Simulation summary

- Ca2O3Sr (I4/mmm): r²SCAN bulk modulus K 106 GPa
- Au2CdTm (Fm-3m): r²SCAN bulk modulus K 106 GPa
- CsCuKO4P (P2_12_12_1): r²SCAN bulk modulus K 18 GPa
- Fe8O28P7V (P1): r2SCAN+U bulk modulus K 105 GPa
- CoNiSi2 (Pmn21): r²SCAN bulk modulus K 193 GPa
- CoSiTe (Pbca): r2SCAN+rVV10 bulk modulus K 125 GPa
- BrClN2Zn4 (I-42m): r²SCAN bulk modulus K 83 GPa
- MgNa2Sn (P6_3/mmc): r²SCAN bulk modulus K 26 GPa
- Al2N3Ti4 (P-3m1): r²SCAN bulk modulus K 184 GPa
- InS (Pnnm): r²SCAN bulk modulus K 27 GPa
- HfTaC2 (P4/nmm): r²SCAN bulk modulus K 290 GPa
- AlClO4Y2 (Pbcm): r2SCAN+rVV10 bulk modulus K 124 GPa
- BaCuSi (P2_13): r2SCAN+rVV10 bulk modulus K 57 GPa
- C48La9O8 (P-3m1): r2SCAN+rVV10 bulk modulus K 120 GPa
- Sb2TeSe2 (R3m): r2SCAN+rVV10 bulk modulus K 34 GPa
- Zn2NiO4 (Cmmm): r²SCAN bulk modulus K 172 GPa
- CdBe3Te4 (I-42m): r2SCAN+rVV10 bulk modulus K 56 GPa
- Ca4O5Zn (R-3m): r²SCAN bulk modulus K 128 GPa
- As36Co10Cs2Fe2Na (P-3): r²SCAN bulk modulus K 116 GPa
- CaBPO5 (P3121): r²SCAN bulk modulus K 107 GPa
- C2O6Sc7 (R-3m): r²SCAN bulk modulus K 171 GPa
- Hg9Cd9Zn2Te4S16 (P2): r2SCAN+rVV10 bulk modulus K 57 GPa
- AgIn5Se8 (Pmma): r2SCAN+rVV10 bulk modulus K 62 GPa
- Cs4O12Zr5 (P-3m1): r2SCAN+rVV10 bulk modulus K 80 GPa